Formula, Case, Method, Remark, Result
"hydroxylated monoclinic HfO2(-111), with 2.3 terminal OH and 2.3 bridging OH per nm²", "Cl atom (bonded to Ti, and to Hf of the surface; one of 2 alike) of intact adsorbed TiCl4, coverage 0.76 per nm²", HSE06 ΔSCF on r²SCAN+rVV10 geometries, not checked against measurements; a bond of the surface opens, Cl 2p3/2 XPS chemical shift referenced to the Cl atom bonded to Ti in the free TiCl4 molecule -2.14 eV
Sn-for-Se substitution in suspended single-layer SnSe with puckered (phosphorene-like) structure, -, r²SCAN+rVV10 + SOC, one charge is never the lowest in HSE06 (negative U); an unsure charge correction; such values missed their lab check, double donor level (+2/+1) above E_v 0.03 eV; double donor level (+2/+1) below E_c 1.27 eV; vacuum-referenced (+2/+1) charge transition level -4.62 eV
amorphous InGaZnO4 (cooled at 270 K/ps), "O atom (of a hydroxyl; neighbours Zn at 1.97 Å (which has 5 O), In at 2.13 Å (6 O); H at 0.984 Å; 0.98 Å from the defect) at interstitial H (charge +1; as a hydroxyl; nearest metals Zn at 2.3 Å, In at 2.6 Å, Ga at 2.6 Å, Zn at 2.7 Å and In at 3.0 Å)", r²SCAN with a full core hole, such values missed their lab check; a learned potential made the glass, O K-edge onset energy relative to that of the same atom in the defect-free cell 1.37 eV; shift in the center of gravity of the O K-edge absorption relative to the same atom without the defect 0.98 eV
In-Ga-O in the amorphous phase (In:Ga at. ratio 3:1), "O atom (bonded to 2 In and 2 Ga at 1.85 to 2.60 Å), sample 4, generated by quenching, no defect introduced", LAK on r²SCAN geometries, such values missed their lab check; a learned potential made the glass, electric quadrupole coupling constant C_Q of the O-17 nucleus 2.68 MHz
"NiSi(010) (clean surface, Pnma indexing, b = shortest axis)", "C atom (in CF2; bonded to 2 F, and to 2 Si of the surface) of reacted CF3 (split into CF2 (on Si) and F (on Si)), surface coverage 0.89 nm⁻²", RPBE ΔSCF on r²SCAN+rVV10 geometries, "not checked against measurements; the thin slab distorts; the surface is metastable, as it has a lower form; other products may be lower", "ΔE_B(C 1s) relative to C bound to 4 H in CH4(g), with the adsorbate-free work function φ added to the Fermi-referenced E_B 0.53 eV"
dissociation of [CoF(H2O)5]⁺ into [CoF(OH)(H2O)4] and H⁺ in aqueous solution, -, PBE0-D3(BJ)/SMD//B3LYP-D4 with 12 explicit outer waters, the same calculation in ωB97M-V/SMD missed its lab check; the method's mean absolute error on like measurements is 2.2 log units, "dissociation constant (pKa, 25 °C) 8.1"
In-Ga-O in the amorphous phase (In:Ga at. ratio 2:1), "Ga atom (bonded to 4 O; 2.15 Å from the defect) at an O vacancy holding one H (charge -1; as H on metal; the missing O was bonded to 2 In and 1 Ga; nearest metals In at 1.4 Å, In at 1.9 Å, Ga at 2.2 Å, In at 3.4 Å and In at 3.4 Å)", LAK on r²SCAN geometries, "such values missed their lab check; a learned potential made the glass; metals trap two of the electrons, and in HSE06 such forms are almost never as stable as charge +1", ⁷¹Ga QCC (C_Q) -8.2 MHz
"aqueous conversion of [Sc(H2O)7]³⁺ (capped octahedral, singlet) to [Sc(H2O)8]³⁺ (square antiprismatic, singlet)", balanced with H2O(l), PBE0-D3(BJ)/SMD//B3LYP-D4 with no outer waters, not checked against measurements, standard Gibbs energy difference (products − reactants) at 25 °C 12.3 kJ/mol